Calculated properties

- SiH₄* on CoSi₂(111) (Si-terminated) with 9.9 Cl per nm² pre-adsorbed, 1.12 nm² cell: RPBE//rev-vdW-DF2 (remark: the same calculation in rev-vdW-DF2 missed its lab check on clean surfaces; the surface itself rearranges; the layer has a lower arrangement that the search missed; may include a further rebuilding of the surface) adsorption energy (negative if bound) 0.09 eV, change in adsorption energy from the clean surface (positive if weaker) 0.00 eV
- SiO₂ on (110) silicon, Si atom (bonded to 4 O at 1.59 to 1.63 Å; bonded to the added O; 4.3 Å into the amorphous SiO2 from the interface) at a Si dangling bond (backed by three O) with added OH (charge 0; 4.5 Å into the amorphous SiO2 from the interface) in a stack: PBEsol ΔSCF on HSE06 geometries (remark: atoms' shifts narrowly missed their lab check; one small model of the interface; the frozen core made Si's shifts 12% too large in test molecules; includes this model's interface dipole) core-level Si 2p binding-energy shift (relative to the mean line inside the Si without the defect) 3.11 eV, initial-state part of the Si 2p shift (relative to the mean line inside the Si without the defect) 0.76 eV, final-state (screening) part of the Si 2p shift (relative to the mean line inside the Si without the defect) 2.35 eV